r²SCAN on r²SCAN+rVV10 geometries run on free-standing HfO2 slab (parent phase: cubic Fm-3m, orientation: (100), cation layers: 6), H2O coverage of 2 per 25 Å² on each side (remark: not checked against measurements) finished: energy of the uncleaved crystal above the bulk monoclinic phase (space group P21/c) = 233.2 meV per cation